According to PBEsol, an atomically thin sheet of GeC (bilayer, parallel stacking, C over C) has a CBM depth below vacuum of 3.0 eV.

According to r²SCAN+D3(BJ), an atomically thin sheet of Bi₂Te₃ (bilayer, parallel stacking, Te over Te) has a CBM depth below vacuum of 4.2 eV.

At the r2SCAN level, an atomically thin sheet of InSe shows a CBM depth below vacuum of 4.2 eV.

At the LDA level, an atomically thin sheet of PtTe₂ shows a CBM depth below vacuum of 4.3 eV.